DFT results

- W diffusion along the Σ11 [1-10] symmetric tilt boundary with a (113) boundary plane in fcc Rh: DFT (PBEsol) (remark: the same calculation in r2SCAN missed its lab check) segregation energy relative to the most stable site in bulk Rh (negative = favourable) -0.01 eV